Q: What does HSE06 give for a Si dangling bond (backed by two Si and one O) with added H near the interface of HfO2/nitrided SiO2 on Si(001) (0.4 Å into the Si from interface 1, the upper (001) face of Si against SiO2) (remark: one site in one model; a lower structure may be missing; this method missed its lab check)?
A: The ΔE_pass (molecular H2 reference, EF at Si midgap, negative if exothermic) is -1.36 eV.

Q: What does r2SCAN+rVV10 give for a surface O atom (bonded to Si, and to Al of the adsorbate; 0.3 Å below the adsorbate-free surface's top heavy atom) beside the adsorbed product of the step O-AlEt2* + NH3 → O-AlEt(NH2)* + C2H6 (earlier: AlEt3 monomer binds at O-H and loses Et as C2H6) on α-cristobalite SiO2(101) with 4.9 single silanols per nm² (coverage 0.61 per nm²) (remark: the product may have lower forms)?
A: The bonded O–Si distance is 1.58 angstrom and the distance from surface O to the bonded Al atom of the adsorbate is 1.73 angstrom.

Q: What does HSE06 give for oxygen vacancy (V_O) close to the interface between amorphous Al2O3 and amorphous InGa3Zn2O8 (4.0 Å deep in the a-Al2O3 layer measured from interface 2, bonded to 3 Al) (remark: one site in one model)?
A: The net spin moment of the cell at charge 0 is 0.00 Bohr magnetons and the shortest Al···Al separation across the vacancy, charge state 0 is 2.66 angstrom.

Task: estimate the r2SCAN ΔSCF on r2SCAN+rVV10 geometries result for an O atom (in NO; bonded to N) of reacted FNO (split into F (on Cu) and NO (on Cu)) on adsorbate-free Cu(111) (adsorbed at a surface density of 1.14 × 10¹⁴ per cm²) (remark: not checked against measurements; other products may be lower).
Answer: O 1s core-electron binding energy shift (ΔCEBE) relative to O bound to N in an isolated FNO molecule once the adsorbate-free substrate's work function is added -8.39 eV, initial-state part of BE(O 1s) + Φ(adsorbate-free surface) − BE(1s of N-bonded O in FNO gas) -2.23 eV and final-state term of ΔBE(O 1s) vs. O bonded to N in gas-phase FNO, after adding the work function Φ of the adsorbate-free surface -6.16 eV

Task: estimate the BEEF-vdW on rev-vdW-DF2 geometries result for an ordered monolayer of the carboxylic acid C3H6O2 (R-COOH → RCOO* + ½ H2, R = ethyl) on unfunctionalized TiN(100) (molecules packed at 4.48 per nm², 2 to a cell) (remark: not checked against measurements).
Answer: monolayer formation energy per molecule from the uncoated substrate and the vapor (negative values favorable) -2.17 eV and work function of the bare surface 3.14 eV

Q: What does PBE0-D3(BJ)//ωB97X-D3(BJ) give for the gas-phase DEA reaction BClBr + e⁻ → BBr + Cl⁻ (remark: not checked against measurements)?
A: The reaction threshold energy from thermochemistry at 0 K is 0.33 eV.

Q: What does CCSD(T)//ωB97X-D3(BJ) give for gaseous SiI(OMe)2 (name: iododimethoxosilicon) (remark: not checked against measurements)?
A: The vertical ionization energy is 7.75 eV, the adiabatic ionization potential is 6.48 eV, the E(neutral) − E(anion) with both at the neutral equilibrium geometry is 1.26 eV, the EA_adiab is 2.40 eV and the E(neutral) − E(anion) at the anion's equilibrium geometry is 3.14 eV.

Q: What does r2SCAN give for hexagonal SiC (4H, P6₃mc) with 1.3×10²¹ P atoms/cm³ occupying 2.78% of the C positions (periodic array of neutral dopants, site beside 4 Si (hexagonal), at the undoped r2SCAN lattice, site symmetry 3m) (remark: not checked against measurements; another form is close in energy, and other methods may prefer it)?
A: The change in the Fermi level's height above the CBM on including SOC (rigid bands of the undoped host filled with as many electrons) is 0.000 eV.

Task: estimate the ωB97M-V/SMD//B3LYP-D4 result for the third transition state in the aqueous cleavage of the Si-O bond of Si(NH2)2(OH)-OSiH3 (a cluster model of silicon oxynitride) by water (helped by H3PO4) (3 further explicit waters, etchant at 1 mol/L, associative path; at this point: Si-O forms).
Answer: Wiberg bond index (WBI) for the Si-O bond to the departing group 0.67, intrinsic atomic orbital (IAO) charge on the Si center 1.84 e, intrinsic atomic orbital (IAO) charge of the departing oxygen -1.02 e and WBI of the forming Si–O bond 0.07

Task: estimate the r2SCAN+rVV10 result for a surface O atom (bonded to 2 Al, and to Mo of the adsorbate; 0.1 Å below the adsorbate-free surface's top heavy atom) beside the adsorbed product of the step MoF6 → MoF5* + F* on clean (0001)-oriented α-Al2O3 surface (adsorbed at a surface density of 0.73 × 10¹⁴ per cm²) (remark: the product may have lower forms).
Answer: shortest O–Al bond length 1.94 angstrom, maximum O–Al bond length 2.06 angstrom and distance from surface O to the bonded Mo atom of the adsorbate 1.81 angstrom

Q: What does optB88-vdW//r2SCAN+rVV10 give for the reaction [C4H10O3P]H* + MoOCl4 → [C4H10O3P]MoOCl3* + HCl at a full inhibitor layer of butylphosphonic acid (bound by BuPO3H2 → PC4H10O3* + ½ H2; 5.4 per nm²) on clean tungsten (110) surface (simulation cell cross-section 1.48 nm²) (remark: not checked against measurements; from a constrained structure, not a true saddle; its electronic state is in doubt)?
A: The transition-state level, with the zero of energy at the separated reactants is 1.11 eV.

Q: What does ωB97X-D3(BJ) give for the gas-phase oxygen transfer Co(CO)3 + N2O → CoO(CO)3 + N2 (remark: spin-contaminated)?
A: The transition-state entropy at 298 K and 1 bar (relative to the separated reactants, doublet path, step 2 of 2) is -127.2 J/(mol K) and the zero-point contribution to the transition-state enthalpy (relative to the separated reactants, doublet path, step 2 of 2) is -5.0 kJ/mol.

Task: estimate the PBEsol ΔSCF on r2SCAN+rVV10 geometries result for an I atom (bonded to Si of the surface) of reacted HI (split into I (on Si) and H (on Si)) on bare (010) surface of NiSi (space group Pnma, b < a and b < c) (adsorbed at a surface density of 0.89 × 10¹⁴ per cm²) (remark: its lab check passed, but had no case like this; the thin slab distorts; the surface is metastable, as it has a lower form; other products may be lower).
Answer: iodine 3d5/2 electron binding energy below the Fermi level after calibration against a single experimental peak 619.24 eV

Q: What does HSE06 ΔSCF on r2SCAN+rVV10 geometries give for an O atom (bonded to H and C) of intact adsorbed CF3COOH on clean (100) surface of silicon with p(2×2) ordering of buckled dimers (adsorbed at a surface density of 0.85 × 10¹⁴ per cm²) (remark: not checked against measurements; at best metastable, as a reacted form is lower)?
A: The binding-energy shift ΔEb of the O 1s photoemission peak, taking O attached to both H and C in gas-phase CF3COOH as zero is -3.38 eV.

Task: estimate the rev-vdW-DF2 result for MoCl3 adsorbed on the Si-terminated Mo3Si(110) surface (remark: this method missed its lab check).
Answer: Ead (negative = bound) -4.22 eV and formation energy w.r.t. Mo(s) + HCl(g) + H2(g) -3.13 eV

Q: What does r2SCAN+rVV10 give for Ce-doped m-ZrO2 (P21/c), 12.5 cat% Ce (fully relaxed, single Zr28Ce4O64 SQS) (remark: not checked against measurements)?
A: The mean optical dielectric constant is 5.08.

Q: What does LAK on r2SCAN geometries give for a Ga atom (bonded to 4 O; 3.51 Å from the defect) at an O vacancy (charge 0; the missing O was bonded to 1 In, 1 Ga and 1 Zn; nearest metals Ga at 1.6 Å, Zn at 1.8 Å, In at 2.0 Å, Zn at 3.4 Å and Ga at 3.5 Å) in amorphous In-Ga-Zn oxide (In:Ga:Zn = 1:2:1) (remark: such values missed their lab check; a learned potential made the glass)?
A: The C_Q(⁷¹Ga) is 7.1 MHz.

Task: estimate the scalar-relativistic r2SCAN result for an isolated pair of neutral Ag and I atoms (lowest electronic state found, the interaction energy over the bare nuclei's repulsion) (remark: not checked against measurements).
Answer: V(r)/[Z₁Z₂e²/(4πε₀r)] at a separation of 0.8 Å 0.0156, V(r)/[Z₁Z₂e²/(4πε₀r)] at a separation of 0.9 Å 0.0112, V(r)/[Z₁Z₂e²/(4πε₀r)] at a separation of 1 Å 0.00788, V(r)/[Z₁Z₂e²/(4πε₀r)] at a separation of 1.1 Å 0.00547, V(r)/[Z₁Z₂e²/(4πε₀r)] at a separation of 1.2 Å 0.00378 and V(r)/[Z₁Z₂e²/(4πε₀r)] at a separation of 1.3 Å 0.00261

Task: estimate the ωB97M-V//ωB97X-D3(BJ) result for the CHBrI⁺ + F + 2e⁻ channel in electron ionization of gaseous CHFBrI.
Answer: reaction threshold energy from thermochemistry at 0 K 12.48 eV

Q: What does LDA on PBEsol geometries give for titanium atoms randomly occupying silicon lattice sites in titanium disilicide (space group Cmcm, orthorhombic) (9% of Si sites, equivalent to 6.1 per 100 total lattice sites)?
A: The DOS at EF is 0.40 states/(eV atom).

Task: estimate the RPBE//rev-vdW-DF2 result for the reaction CNH2* → NH2* + C* on Ir(111) (remark: not checked against measurements).
Answer: reaction energy with each species adsorbed separately 0.62 eV

Q: What does PBEsol give for polar orthorhombic (Pca21) Hf0.5Zr0.5O2 with Sc on 12.5% of the cation sites and compensating vacancies on 3.12% of the O sites ((001) film at -2% biaxial strain, one quasi-random Hf14Zr14Sc4O62 cell, single domain, axis 1 the long one and 3 along the polarization as counted from fluorite) (remark: not checked against measurements; the polar phase is strongly distorted; functionals disagree widely)?
A: The effective thin-film piezoelectric coefficient d33,f (substrate-clamped, along the surface normal) is 2.30 pm/V.

Task: estimate the LAK on r2SCAN geometries result for an O atom (bonded to 3 In and 1 Zn; to 2 In and 1 Zn without the defect; 3.54 Å from the defect) at an O vacancy (charge +2; the missing O was bonded to 4 In; nearest metals In at 2.1 Å, In at 2.4 Å, In at 2.5 Å, In at 2.6 Å and Zn at 3.7 Å) in In-Ga-Zn oxide (amorphous, 5:1:3 metal atomic ratio) (remark: such values missed their lab check; a learned potential made the glass).
Answer: ¹⁷O quadrupolar coupling constant C_Q 2.45 MHz

Task: estimate the rev-vdW-DF2 result for SiHCl3(ads) → SiHCl2(ads) + Cl(ads) on Si-terminated IrSi(011) (axes b < a < c) (remark: not checked against measurements).
Answer: reaction energy with each species adsorbed separately -1.78 eV